Computed values

Compound & Case & Functional & Remark & ΔE (interstitial in Si bulk minus main interface site) [eV] & Energy difference ΔE (substitutional site in the 2nd Si atomic plane minus main interfacial site) [eV] & ΔE (interface interstitial minus main interface site) [eV] & Energy change on moving from the main interface site to an interstitial site in the interior of WSi$_{2}$ [eV] \\
\hline
Cl interstitial at the WSi$_{2}$(110)/Si(111) interface & 1.95×10¹⁴ per cm² & HSE06 hybrid DFT & another sort of site lies lower; the contact is strongly strained; a lone dopant may differ; an idealized interface; the same calculation in r2SCAN failed its lab check & 2.16 & -0.63 & 0.00 & 9.44 \\